Computed values

rev-vdW-DF2//r²SCAN+rVV10 gives the removal of one surface atom as Si(g) on 7.5 S/nm² adsorbed on the initially bare 4H-SiC (11-20) surface (surface area of 1.07 nm² per cell) (remark: not checked against measurements; an upper bound) an E_rem, lowest value among the sites found, any ligands sourced from the surface of 7.87 eV.
r²SCAN+rVV10 gives the removal of one surface atom as IrO3(g) on initially bare Ir(111), after adsorbing 15.7 O per nm² (0.76 nm² cell) (remark: not checked against measurements; a rebuilt layer, which a real surface needn't reach; an upper bound) an E_rem, lowest value among the sites found, any ligands sourced from the surface of 2.90 eV.
r²SCAN+rVV10 predicts that the removal of one surface atom as SiCl4(g) on initially bare Si(111), with adatoms and rest atoms (2×2), after adsorbing 5.2 Cl per nm² (1.53 nm² cell) (remark: not checked against measurements; a rebuilt layer, which a real surface needn't reach; an upper bound) has an E_rem, lowest value among the sites found, any ligands sourced from the surface of 5.20 eV.
RPBE//r²SCAN+rVV10 predicts that the removal of one surface atom as YBr3(g) on initially clean bixbyite Y2O3(111) after adsorption of 9.3 HBr/nm² (surface area of 1.94 nm² per cell) (remark: not checked against measurements; a rebuilt layer, which a real surface needn't reach; an upper bound) has an E_rem, lowest value among the sites found, any ligands sourced from the surface of 0.98 eV.